Computed values

## short-circuited Rh(111)/wurtzite ZnO(0001)/Rh(111) capacitor, 8 cation layers thick, fcc Rh strained to match the film, abrupt interfaces, single domain
r2SCAN+rVV10 results
remark: not checked against measurements; carriers spilled into the film in r2SCAN+rVV10, so barriers and fields reflect a pinned band edge, not the interface
normal component of the zero-field polarization for the geometry of the film's central layers, measured from the centrosymmetric layered hexagonal structure: 86.8 μC/cm²
electric displacement field at the center of the film: 88.5 μC/cm²

## short-circuited Rh(110)/wurtzite Al₀.₆₇Sc₀.₃₃N(0001)/Rh(110) capacitor, MFM stack with abrupt interfaces, single-domain FE of 8 cation layers, lower-fraction cation in ordered zigzag chains, FCC rhodium strained to the FE lattice
r2SCAN+rVV10 results
remark: not checked against measurements; the electrode is strained by up to 5.0%
normal component of the zero-field polarization for the geometry of the film's central layers, measured from the centrosymmetric layered hexagonal structure: 99.8 μC/cm²
electric displacement field at the center of the film: 97.0 μC/cm²
mid-film ε_⊥ (vs. bulk clamped to the film's in-plane lattice): -0.6 %

## a shorted capacitor of wurtzite AlN (0001) between TiN(110) electrodes, 8 cation planes thick, rock-salt TiN strained to fit the film, abrupt single-domain model
r2SCAN+rVV10 results
remark: not checked against measurements; the electrode is strained by up to 6.0%
normal component of the zero-field polarization for the geometry of the film's central layers, measured from the centrosymmetric layered hexagonal structure: 130.9 μC/cm²
electric displacement field at the center of the film: 127.3 μC/cm²
mid-film ε_⊥ (vs. bulk clamped to the film's in-plane lattice): -0.4 %

## short-circuited Pt(111)/wurtzite Ga₀.₆₇Sc₀.₃₃N(0001)/Pt(111) capacitor, MFM stack with abrupt interfaces, single-domain FE of 8 cation layers, lower-fraction cation in ordered zigzag chains, FCC platinum strained to the FE lattice
r2SCAN+rVV10 results
remark: not checked against measurements
normal component of the zero-field polarization for the geometry of the film's central layers, measured from the centrosymmetric layered hexagonal structure: 115.7 μC/cm²
electric displacement field at the center of the film: 116.5 μC/cm²
mid-film ε_⊥ (vs. bulk clamped to the film's in-plane lattice): 0.1 %
bulk ⟨Δz⟩ (mean out-of-plane polar cation–anion offset): 0.58 Å

## Mo/o-Hf₀.₅Zr₀.₅O₂/Mo stack in short circuit ((001)-oriented Pca2_1 film, (110)-oriented metal), 8 cation planes thick, ordered alloy, bcc Mo strained to fit the film, abrupt single-domain model, polarization counted from cubic fluorite, with 1/6 O removed for each outermost cation at its top interface, polarized away from the top interface
r2SCAN+rVV10 results
remark: not checked against measurements
out-of-plane zero-field polarization of the structure at the film center, relative to cubic fluorite: 53.1 μC/cm²
electric displacement field at the center of the film: 52.4 μC/cm²
mid-film ε_⊥ (vs. bulk clamped to the film's in-plane lattice): 0.0 %
bulk ⟨Δz⟩ (mean out-of-plane polar cation–anion offset): 0.29 Å

## short-circuited V/o-Hf₀.₅Zr₀.₅O₂/V heterostructure (polar Pca2_1 phase, all layers (111)-oriented), monodomain ferroelectric 6 cation layers thick, bcc V strained to be commensurate with it, ordered cation sublattice, sharp interfaces, zero of polarization at cubic fluorite
r2SCAN+rVV10 results
remark: not checked against measurements; an electrode reconstructed
out-of-plane zero-field polarization of the structure at the film center, relative to cubic fluorite: 33.4 μC/cm²
electric displacement field at the center of the film: 34.1 μC/cm²
mid-film ε_⊥ (vs. bulk clamped to the film's in-plane lattice): 0.2 %

## short-circuited Mo(110)/wurtzite Al₀.₆₇Sc₀.₃₃N(0001)/Mo(110) capacitor, 8 cation planes thick, ordered alloy with zigzag chains of the rarer cation, bcc Mo strained to fit the film, abrupt single-domain model, with 1 N added for each outermost cation at its top interface, polarized toward the top interface
r2SCAN+rVV10 results
remark: not checked against measurements
normal component of the zero-field polarization for the geometry of the film's central layers, measured from the centrosymmetric layered hexagonal structure: 111.8 μC/cm²
electric displacement field at the center of the film: 114.5 μC/cm²
mid-film ε_⊥ (vs. bulk clamped to the film's in-plane lattice): 0.7 %
bulk ⟨Δz⟩ (mean out-of-plane polar cation–anion offset): 0.50 Å

## T-phase (P4mm) KNbO₃ (001) layer between two grounded Au (001) contacts, 17 cation planes thick, ending in KO, fcc Au strained to fit the film, abrupt single-domain model
r2SCAN+rVV10 results
remark: not checked against measurements; a band edge is near the Fermi level in r2SCAN+rVV10, so carriers may spill into the film
normal component of the zero-field polarisation for the structure at the film's mid-thickness: 32.1 μC/cm²
electric displacement field at the center of the film: 31.5 μC/cm²

## a shorted capacitor of tetragonal (P4mm) PbTiO3 (001) between SrO-ended SrNbO3(001) electrodes, 17 cation planes thick, ending in TiO2, cubic perovskite SrNbO3 strained to fit the film, abrupt single-domain model
r2SCAN+rVV10 results
remark: not checked against measurements; carriers spilled into the film in r2SCAN+rVV10, so barriers and fields reflect a pinned band edge, not the interface
normal component of the zero-field polarisation for the structure at the film's mid-thickness: 75.7 μC/cm²

## (001)-oriented ferroelectric PbTiO₃ film (P4mm) sandwiched between short-circuited nickel-terminated NiAl(001) electrodes, 17-cation-layer film, TiO₂ termination, CsCl-structured NiAl strained to the film lattice, abrupt monodomain model
r2SCAN+rVV10 results
remark: not checked against measurements; carriers spilled into the film in r2SCAN+rVV10, so barriers and fields reflect a pinned band edge, not the interface
normal component of the zero-field polarisation for the structure at the film's mid-thickness: 72.3 μC/cm²
electric displacement field at the center of the film: 70.2 μC/cm²

## a shorted capacitor of tetragonal (P4mm) KNbO3 (001) between Al(001) electrodes, 17 cation planes thick, ending in KO, fcc Al strained to fit the film, abrupt single-domain model
r2SCAN+rVV10 results
remark: not checked against measurements; an electrode reconstructed; carriers spilled into the film in r2SCAN+rVV10, so barriers and fields reflect a pinned band edge, not the interface
normal component of the zero-field polarisation for the structure at the film's mid-thickness: 20.4 μC/cm²

## a shorted capacitor of tetragonal (P4mm) BaTiO3 (001) between Pd(001) electrodes, 17 cation planes thick, ending in TiO2, fcc Pd strained to fit the film, abrupt single-domain model
r2SCAN+rVV10 results
remark: not checked against measurements; carriers spilled into the film in r2SCAN+rVV10, so barriers and fields reflect a pinned band edge, not the interface
normal component of the zero-field polarisation for the structure at the film's mid-thickness: 26.0 μC/cm²
electric displacement field at the center of the film: 25.0 μC/cm²

## T-phase (P4mm) BaTiO₃ (001) layer between two grounded Ir (001) contacts, 17 cation planes thick, ending in TiO2, fcc Ir strained to fit the film, abrupt single-domain model
r2SCAN+rVV10 results
remark: not checked against measurements; carriers spilled into the film in r2SCAN+rVV10, so barriers and fields reflect a pinned band edge, not the interface
normal component of the zero-field polarisation for the structure at the film's mid-thickness: 22.9 μC/cm²
electric displacement field at the center of the film: 21.8 μC/cm²

## a shorted capacitor of polar (Pca21) Hf0.5Zr0.5O2 (111) between Ru(0001) electrodes, 6 cation planes thick, ordered alloy, hcp Ru strained to fit the film, abrupt single-domain model, polarization counted from cubic fluorite, with 1/2 H added for each outermost cation at its top interface, polarized toward the top interface
r2SCAN+rVV10 results
remark: not checked against measurements
out-of-plane zero-field polarization of the structure at the film center, relative to cubic fluorite: 34.3 μC/cm²
electric displacement field at the center of the film: 34.6 μC/cm²
mid-film ε_⊥ (vs. bulk clamped to the film's in-plane lattice): -0.1 %
bulk ⟨Δz⟩ (mean out-of-plane polar cation–anion offset): 0.17 Å

## a shorted capacitor of tetragonal (P4mm) KNbO3 (001) between SrO-ended SrNbO3(001) electrodes, 17 cation planes thick, ending in NbO2, cubic perovskite SrNbO3 strained to fit the film, abrupt single-domain model
r2SCAN+rVV10 results
remark: not checked against measurements; carriers spilled into the film in r2SCAN+rVV10, so barriers and fields reflect a pinned band edge, not the interface
normal component of the zero-field polarisation for the structure at the film's mid-thickness: 12.5 μC/cm²

## short-circuited Pt(111)/wurtzite AlN(0001)/Pt(111) capacitor, 10 cation layers thick, fcc Pt strained to match the film, abrupt interfaces, single domain
r2SCAN+rVV10 results
remark: not checked against measurements; an electrode reconstructed
normal component of the zero-field polarization for the geometry of the film's central layers, measured from the centrosymmetric layered hexagonal structure: 135.0 μC/cm²
electric displacement field at the center of the film: 135.1 μC/cm²
mid-film ε_⊥ (vs. bulk clamped to the film's in-plane lattice): -0.1 %

## short-circuited Ru/wz-AlN/Ru heterostructure with all layers (0001)-oriented, 10 cation planes thick, hcp Ru strained to fit the film, abrupt single-domain model
r2SCAN+rVV10 results
remark: not checked against measurements
normal component of the zero-field polarization for the geometry of the film's central layers, measured from the centrosymmetric layered hexagonal structure: 135.5 μC/cm²
mid-film ε_⊥ (vs. bulk clamped to the film's in-plane lattice): 0.1 %
bulk ⟨Δz⟩ (mean out-of-plane polar cation–anion offset): 0.59 Å

## metal–ferroelectric–metal stack (P4mm PbZr₀.₅Ti₀.₅O₃ (001) film, RuO₂ (101) electrodes with O termination, short-circuited), 11 cation planes thick, ending in PbO, ordered alloy, rutile RuO2 strained to fit the film, single domain
r2SCAN+rVV10 results
remark: not checked against measurements; the electrode is strained by up to 5.5%; an interface reacted
normal component of the zero-field polarisation for the structure at the film's mid-thickness: 74.1 μC/cm²
electric displacement field at the center of the film: 71.9 μC/cm²
mid-film ε_⊥ (vs. bulk clamped to the film's in-plane lattice): -1.2 %

## shorted parallel-plate capacitor made of (0001)-oriented WZ AlN and (111)-oriented, silicon-terminated CoSi₂ electrodes, 8 cation layers in the film, CoSi₂ (CaF2 prototype) strained to the film's in-plane lattice, sharp-interface monodomain model
r2SCAN+rVV10 results
remark: not checked against measurements; an electrode reconstructed
normal component of the zero-field polarization for the geometry of the film's central layers, measured from the centrosymmetric layered hexagonal structure: 136.4 μC/cm²
electric displacement field at the center of the film: 137.6 μC/cm²
mid-film ε_⊥ (vs. bulk clamped to the film's in-plane lattice): 0.1 %

## a shorted capacitor of wurtzite Al0.67Sc0.33N (0001) between Rh-ended RhAl(001) electrodes, 8 cation planes thick, ordered alloy with zigzag chains of the rarer cation, CsCl-type RhAl strained to fit the film, abrupt single-domain model
r2SCAN+rVV10 results
remark: not checked against measurements; the electrode is strained by up to 5.3%
normal component of the zero-field polarization for the geometry of the film's central layers, measured from the centrosymmetric layered hexagonal structure: 100.0 μC/cm²
electric displacement field at the center of the film: 97.3 μC/cm²
mid-film ε_⊥ (vs. bulk clamped to the film's in-plane lattice): -0.6 %

## short-circuited Ni(110)/wurtzite AlN(0001)/Ni(110) capacitor, 8 cation layers thick, fcc Ni strained to match the film, abrupt interfaces, single domain
r2SCAN+rVV10 results
remark: not checked against measurements
normal component of the zero-field polarization for the geometry of the film's central layers, measured from the centrosymmetric layered hexagonal structure: 133.4 μC/cm²
electric displacement field at the center of the film: 131.8 μC/cm²
mid-film ε_⊥ (vs. bulk clamped to the film's in-plane lattice): -0.1 %
bulk ⟨Δz⟩ (mean out-of-plane polar cation–anion offset): 0.59 Å

## a shorted capacitor of tetragonal (P4mm) KNbO3 (001) between NiO2-ended LaNiO3(001) electrodes, 17 cation planes thick, ending in KO, cubic perovskite LaNiO3 strained to fit the film, abrupt single-domain model
r2SCAN+rVV10 results
remark: not checked against measurements; carriers spilled into the film in r2SCAN+rVV10, so barriers and fields reflect a pinned band edge, not the interface
normal component of the zero-field polarisation for the structure at the film's mid-thickness: 28.6 μC/cm²

## a shorted capacitor of tetragonal (P4mm) KNbO3 (001) between Rh-ended RhAl(001) electrodes, 17 cation planes thick, ending in KO, CsCl-type RhAl strained to fit the film, abrupt single-domain model
r2SCAN+rVV10 results
remark: not checked against measurements; the electrode is strained by up to 5.6%; carriers spilled into the film in r2SCAN+rVV10, so barriers and fields reflect a pinned band edge, not the interface
normal component of the zero-field polarisation for the structure at the film's mid-thickness: 25.3 μC/cm²
electric displacement field at the center of the film: 24.1 μC/cm²

## short-circuited WN(0001)/Pca2_1-Hf₀.₅Zr₀.₅O₂(001)/WN(0001) heterostructure with each electrode terminated by its N plane, film thickness 8 cation planes, chemically ordered alloy, NiAs-structured WN strained in-plane to match the film, atomically sharp interfaces, single-domain state, P measured from cubic fluorite
r2SCAN+rVV10 results
remark: not checked against measurements; the electrode is strained by up to 7.2%; the relaxation didn't fully converge; an electrode reconstructed
out-of-plane zero-field polarization of the structure at the film center, relative to cubic fluorite: 73.6 μC/cm²
electric displacement field at the center of the film: 77.6 μC/cm²
mid-film ε_⊥ (vs. bulk clamped to the film's in-plane lattice): -0.9 %

## a shorted capacitor of polar (Pca21) ZrO2 (001) between Ti-ended TiN(111) electrodes, 4 cation planes thick, rock-salt TiN strained to fit the film, abrupt single-domain model, polarization counted from cubic fluorite, polarity named as it started
r2SCAN+rVV10 results
remark: not checked against measurements; rough, as the film has no bulk-like middle; the film distorted out of its phase
out-of-plane zero-field polarization of the structure at the film center, relative to cubic fluorite: 25.6 μC/cm²
mid-film ε_⊥ (vs. bulk clamped to the film's in-plane lattice): 0.9 %

## T-phase (P4mm) PbTiO₃ (001) layer between two grounded Pt (001) contacts, 17 cation planes thick, ending in TiO2, fcc Pt strained to fit the film, abrupt single-domain model, with Nb in place of all the outermost cations at its top interface, polarized away from the top interface
r2SCAN+rVV10 results
remark: not checked against measurements
normal component of the zero-field polarisation for the structure at the film's mid-thickness: 94.3 μC/cm²
electric displacement field at the center of the film: 94.7 μC/cm²
mid-film ε_⊥ (vs. bulk clamped to the film's in-plane lattice): 0.4 %
bulk ⟨Δz⟩ (mean out-of-plane polar cation–anion offset): 0.41 Å

## a shorted capacitor of polar (Pca21) Hf0.5Zr0.5O2 (001) between W(110) electrodes, 8 cation planes thick, ordered alloy, bcc W strained to fit the film, abrupt single-domain model, polarization counted from cubic fluorite, with 1/2 H added for each outermost cation at its top interface, polarized away from the top interface
r2SCAN+rVV10 results
remark: not checked against measurements
out-of-plane zero-field polarization of the structure at the film center, relative to cubic fluorite: 56.7 μC/cm²
electric displacement field at the center of the film: 56.9 μC/cm²
mid-film ε_⊥ (vs. bulk clamped to the film's in-plane lattice): -0.2 %
bulk ⟨Δz⟩ (mean out-of-plane polar cation–anion offset): 0.29 Å

## TiN(111)/t-Hf₀.₅Zr₀.₅O₂(100)/TiN(111) capacitor (P42/nmc film, Ti-terminated electrodes) under short-circuit boundary conditions, 8 cation planes thick, ordered alloy, clamped to the polar phase's lattice, pseudocubic indices, fourfold axis in the plane along the polar phase's long axis, rock-salt TiN strained to fit the film, abrupt single-domain model
r2SCAN+rVV10 results
remark: not checked against measurements
out-of-plane zero-field polarization of the structure at the film center, relative to cubic fluorite: 0.2 μC/cm²
electric displacement field at the center of the film: 0.2 μC/cm²
mid-film ε_⊥ (vs. bulk clamped to the film's in-plane lattice): 0.0 %

## shorted parallel-plate capacitor made of (0001)-oriented WZ Al₀.₆₇Sc₀.₃₃N and (111)-oriented, titanium-terminated TiN electrodes, 8 cation planes thick, ordered alloy with zigzag chains of the rarer cation, rock-salt TiN strained to fit the film, single domain, with 1/3 N added for each outermost cation at its top interface, polarized away from the top interface
r2SCAN+rVV10 results
remark: not checked against measurements; the electrode is strained by up to 5.6%; an interface reacted; carriers spilled into the film in r2SCAN+rVV10, so barriers and fields reflect a pinned band edge, not the interface
normal component of the zero-field polarization for the geometry of the film's central layers, measured from the centrosymmetric layered hexagonal structure: 116.9 μC/cm²
electric displacement field at the center of the film: 123.2 μC/cm²

## a shorted capacitor of wurtzite AlN (0001) between Cu(111) electrodes, 8 cation planes thick, fcc Cu strained to fit the film, abrupt single-domain model
r2SCAN+rVV10 results
remark: not checked against measurements
normal component of the zero-field polarization for the geometry of the film's central layers, measured from the centrosymmetric layered hexagonal structure: 134.1 μC/cm²
electric displacement field at the center of the film: 133.1 μC/cm²
mid-film ε_⊥ (vs. bulk clamped to the film's in-plane lattice): -0.1 %
bulk ⟨Δz⟩ (mean out-of-plane polar cation–anion offset): 0.59 Å

## short-circuited Pt(111)/wurtzite Al₀.₆₇Sc₀.₃₃N(0001)/Pt(111) capacitor, 8 cation planes thick, ordered alloy with zigzag chains of the rarer cation, fcc Pt strained to fit the film, abrupt single-domain model, with Al in place of all the outermost cations at its top interface, polarized toward the top interface
r2SCAN+rVV10 results
remark: not checked against measurements
normal component of the zero-field polarization for the geometry of the film's central layers, measured from the centrosymmetric layered hexagonal structure: 105.9 μC/cm²
electric displacement field at the center of the film: 106.4 μC/cm²
mid-film ε_⊥ (vs. bulk clamped to the film's in-plane lattice): 0.0 %
bulk ⟨Δz⟩ (mean out-of-plane polar cation–anion offset): 0.50 Å

## shorted metal-insulator-metal capacitor with RhAl(110) electrodes and a wurtzite AlN(0001) dielectric, ferroelectric: 8 cation layers, single domain, electrodes: CsCl-type RhAl strained to the ferroelectric, interfaces: abrupt
r2SCAN+rVV10 results
remark: not checked against measurements; the electrode is strained by up to 6.4%
normal component of the zero-field polarization for the geometry of the film's central layers, measured from the centrosymmetric layered hexagonal structure: 134.8 μC/cm²
mid-film ε_⊥ (vs. bulk clamped to the film's in-plane lattice): 0.0 %